Simulation summary

We ran r2SCAN+rVV10 on helium in an interstitial position in Bi1 Ga2 P1 [I$\bar{4}$2d] and found that its binding energy E$_b$ of one inserted He atom is -0.70 eV, its effective volume of one added helium atom is 4.1 Å³ and its total magnetic moment of the cell with one extra He atom relative to the pristine cell is 0.00 μ_B. When the (110) surface of Sm2ErGa2 [P4/mbm] is calculated with r2SCAN meta-GGA, the γ$_{surf}$ is 1.39 J/m². We ran r2SCAN meta-GGA on orthorhombic strontium digermanide and found that its magnetization M is 0.00 μB/atom. When iron in an interstitial position in Cd1 Se4 Zn3 [P$\bar{4}$3m] is calculated with r2SCAN meta-GGA (remark: may include the filling of a band), the binding energy E$_b$ of one inserted Fe atom is -3.39 eV. When the (5-4-13) surface of Nb8Rh [R-3] is calculated with r2SCAN meta-GGA, the γ$_{surf}$ is 2.59 J/m². We ran r2SCAN meta-GGA on P7 Ru12 Sc2 [P$\bar{6}$] and found that its magnetization M is 0.00 μB/atom. When scheelite-type YVO4 [I41/a] is calculated with r2SCAN meta-GGA, the magnetization M is 0.00 μB/atom. When a Co1 Ga1 Hf1(11$\bar{2}$1) slab [P$\bar{6}$2m] is calculated with r2SCAN meta-GGA (remark: on the CoGa side of (11−21), with the saddle 0.66 eV below the gas), the kinetic barrier to dissociative adsorption of H$_2$O gas with the r2SCAN meta-GGA is 0.00 eV. We ran an optimally tuned hybrid (PBE-based, with a spin-orbit correction) on chalcopyrite LiInTe2 [I-42d] and found that its calculated optimally tuned hybrid-functional separation between the lowest direct gap and the fundamental gap is 0.00 eV. When Be1 Hg2 Te3 [Imm2] is calculated with r2SCAN+rVV10, the cell volume per atom is 30.0 A^3/atom. When olivine-type Mg$_2$GeS$_4$ (wavelength: 589) is calculated with HSE06 with independent particles, the optical absorption coefficient at 589 nm (HSE06 bands) is 0 per μm, the electronic contribution to the relative permittivity from HSE06 bands at the independent-particle level is 4.94 and the constringence from HSE06 hybrid-functional bands is 20.8. We ran r2SCAN+U on the (201) surface of CaCo2O4 [Pmmn] and found that its energy of adsorption E$_{ad}$ of H bound to an anion is -1.67 eV. When ReO2F3 [Cmce] is calculated with r2SCAN+rVV10, the density is 5.07 g/cm^3, the formation energy ΔE$_{cp}$ relative to the most competing phases is 18 meV atom⁻¹ and the cohesive energy is 4.87 eV/atom. We ran r2SCAN meta-GGA on UCo2Ge2 [C2/m] and found that its density is 10.60 g/cm^3, its formation energy ΔE$_{cp}$ relative to the most competing phases is 64 meV atom⁻¹, its cohesive energy is 4.88 eV/atom and its DOS(E$_F$) is 0.71 per eV per atom. When Al1 In3 O6 [R$\bar{3}$] is calculated with r2SCAN meta-GGA, the formation energy per atom is -2.20 eV/atom. When Ce2Nd2O7 [Fd-3m] is calculated with r2SCAN+rVV10, the bulk modulus K is 149 GPa.